First-principles data

amorphous InGaZnO_x (In/Ga/Zn molar ratio 1/1/2), Zn atom (with a share of the trapped electrons; neighbours O at 1.94, 2.05 and 2.23 Å; nearest metal In at 2.68 Å; 1.95 Å from the defect) at an O vacancy with one H 4.8 Å away (charge -1; as H on metal; the missing O was bonded to 1 In and 2 Zn; the metals nearest to the vacant site are In at 1.4 Å, Zn at 2.0 Å, Zn at 2.5 Å, Zn at 3.1 Å and Zn at 3.3 Å)
functional: r2SCAN
remark: a learned potential made the glass; metals trap two of the electrons, and in HSE06 such forms are almost never as stable as charge +1
increase in s-electron count within the atomic sphere relative to the same atom without the defect: 0.05

H⁺ release from aqueous [Mg(H3SiO4)(H2O)5]⁺ to form dissolved [Mg(H3SiO4)(OH)(H2O)4], ligand, in any protonation state: silicate
functional: LC-ωPBE-D3(BJ)/SMD//B3LYP-D4 with no outer waters and a literature proton hydration energy
remark: the same calculation in ωB97M-V/SMD missed its lab check; the method's mean absolute error on like measurements is 4.1 log units
negative base-10 logarithm of the acid dissociation constant at 25 °C: 14.1

m-HfO2, In atom occupying a Hf lattice site next to an interstitial Li atom (In_Hf–Li_i), charge -1, spin 1/2, about C1 symmetry, nucleus: Hf with 7 O at 2.08 to 2.24 Å, 3.23 Å from the atom with the most spin
functional: DD-PBE0 on HSE06 geometries
remark: this charge is never the stable one
net unpaired spin inside the atomic Voronoi polyhedron: 0.147 electrons

bond scission CH3CH2I(a) → C2H5(a) + I(a) on Ru(0001) with an ethylbenzene adlayer of 1.3 molecules/nm², 1.59 nm² cell, PhEt: ethylbenzene
functional: RPBE//rev-vdW-DF2
remark: any barrier to entering the layer is left out
E_TS relative to the gas-phase reactant: 0.36 eV